Calculated properties

1. (0001) face of ruthenium with 25% of its hcp hollows filled by oxygen in a 2×2 superstructure, C atom (bonded to 3 H and Si; one of 2 alike) of intact adsorbed SiMe2(NMe2)2, adsorbed at an areal density of 0.99/nm²: r²SCAN ΔSCF on r²SCAN+rVV10 geometries (remark: not checked against measurements; the hole is probably overscreened in this small cell; a charge-transfer final state, so the main line may lie higher) vacuum-referenced C 1s binding-energy shift (work function of the adsorbate-free surface added) vs. gas-phase SiMe2(NMe2)2 (C bonded to 3 H and Si) 0.60 eV, final-state (screening) part of the C 1s shift (relative to C bonded to 3 H and Si in gaseous SiMe2(NMe2)2, after adding the adsorbate-free surface's work function) -0.90 eV
2. wurtzite-type Al0.67Sc0.33N with lanthanum substituted on 8.33% of the cation sites, (0001) film, -2% biaxial strain, one Al28Sc16La4N48 SQS: DFT-PBEsol (remark: the same calculation in r2SCAN+rVV10 missed its lab check) kt^2 12.4 %
3. monoclinic hafnium dioxide (HfO2) (space group No. 14), baddeleyite, a < b < c, β = 100°, (001) biaxial loading, εxx = εyy > 0, σzz = 0 with z normal to the plane: DFT-r2SCAN energy relative to the unstrained crystal at 6% in-plane biaxial strain 101.5 meV/atom
4. OH-covered a-InGaZnO4 with 6.9 OH nm⁻², reaction O-Sn(iPr)(NMe2)2* + H2O → O-Sn(iPr)(NMe2)(OH)* + HNMe2 (co-reactant's ligand exchange; following O-H* + Sn(iPr)(NMe2)3 → O-Sn(iPr)(NMe2)2* + HNMe2; the grafted Sn is bonded to two O of the surface), surface supercell of 1.16 nm²: r²SCAN+rVV10 (remark: one patch of a glass that a learned potential made) Bader atomic charge Q(Sn) of the reacting atom in the transition-state structure 2.14 e, Bader atomic charge Q(N) of the reacting atom in the transition-state structure -1.20 e, Bader atomic charge Q(O) of the reacting atom in the transition-state structure -1.23 e, Bader atomic charge Q(H) of the reacting atom in the transition-state structure 0.55 e
5. amorphous In-Zn-O with In:Zn = 1:5, Zn atom (bonded to 4 O; 3.13 Å from the defect) at an O vacancy holding one H (charge +1; as H on metal; the missing O was bonded to 4 Zn; nearest metals Zn at 1.9 Å, Zn at 2.0 Å, Zn at 2.0 Å, Zn at 2.8 Å and Zn at 3.1 Å): HSE06 on r²SCAN geometries (remark: such values missed their lab check; a learned potential made the glass) zinc-67 quadrupolar coupling C_Q 12.9 MHz
6. the gas-phase dissociative ionization e⁻ + BHBr → BH⁺ + Br + 2 e⁻: CCSD(T)//ωB97X-D3(BJ) (remark: not checked against measurements) thermodynamic threshold (T = 0 K) 13.27 eV
7. gas-phase ion-pair formation e⁻ + SiMeF2 → SiMeF⁺ + F⁻ + e⁻: CCSD(T)//ωB97X-D3(BJ) (remark: not checked against measurements) thermodynamic threshold (T = 0 K) 10.69 eV
8. W (110), bare, reaction MoCl5 → MoCl5* (between the inhibitors) at a full inhibitor layer of butylamine (bound by BuNH2 → C4H10N* + ½ H2; 6.1 per nm²), less one molecule per cell,, 1.48 nm² surface unit cell, gas-phase pressure of 10 Pa: transition-state theory on optB88-vdW//r²SCAN+rVV10 (remark: not checked against measurements; from a constrained structure, not a true saddle; the adsorbed precursor is ionized, so this holds only at about one per cell; the top may be a constrained point on the way into the layer; with estimated vibrations) log10 of the net rate per site in s⁻¹ at 250 °C, for this reaction in the absence of competing ones 3.4, log10 of the net rate per site in s⁻¹ at 400 °C, for this reaction in the absence of competing ones 3.2, log10 of the net rate per site in s⁻¹ at 550 °C, for this reaction in the absence of competing ones 0.2
9. GaCl(NH2)⁻ formation by electron attachment to gas-phase GaCl2(NH2) with loss of a neutral chlorine atom: B2GP-PLYP-D3(BJ)//ωB97X-D3(BJ) (remark: not checked against measurements) thermodynamic threshold (T = 0 K) 2.07 eV
10. non-crystalline In–Ga–Zn oxide with [In]:[Ga]:[Zn] = 3:2:1, O atom (bonded to 3 In and 1 Ga; 3.80 Å from the defect) at interstitial H (charge -1; as a hydroxyl; nearest metals Ga at 2.3 Å, Zn at 2.5 Å, Ga at 2.6 Å, In at 2.8 Å and In at 2.8 Å): DFT-r2SCAN (remark: such values missed their lab check; a learned potential made the glass; metals trap two of the electrons, and in HSE06 such forms are almost never as stable as charge +1; includes a lasting rearrangement of the glass) ¹⁷O quadrupole coupling constant (C_Q) 2.21 MHz, electric-field-gradient (EFG) asymmetry η 0.20
11. gaseous Zn(dmae)2, dmae: 2-dimethylaminoethoxo: PBE0-D3(BJ) permanent dipole moment 4.04 D, energy of the highest-lying occupied molecular orbital -6.07 eV, calculated HOMO–LUMO gap 5.72 eV, vibrational zero-point energy 759.1 kJ/mol, absolute entropy at 298 K (standard state) 521 J/(mol K), harmonic IR peak position of the most intense band 1151 cm^-1
12. Mo (110), bare, (2,4-dimethylpentadienyl)(ethylcyclopentadienyl)ruthenium adsorbed, supercell area of 1.12 nm²: r²SCAN+rVV10 (remark: crowded by its periodic images; the adsorbed molecule has a nearly broken bond) shift in the slab cell's dipole moment caused by adsorption (positive end towards vacuum counted as positive) 0.89 e Å, work function change upon adsorption -1.49 eV, vibrational zero-point term in the adsorption energy -0.26 eV